Calculated properties

PET-OMAD-S (machine-learned potential) predicts that delafossite LaCuO2 in R-3m (+2.4% biaxial strain in the (0001) plane) has a wavenumber of the lowest-lying optical phonon at the Brillouin zone centre (negative if imaginary) of 71.53 cm-1.